According to optB88-vdW on rev-vdW-DF2 geometries, an ordered monolayer of the alcohol C12H26O (R-OH → RO* + ½ H2, R = dodecyl) on bare (111)-oriented aluminum surface (surface density 4.84 molecules per nm², 1 in each cell) (remark: not checked against measurements; noisy by about 0.05 eV) has a work function of the uncoated surface of 4.26 eV.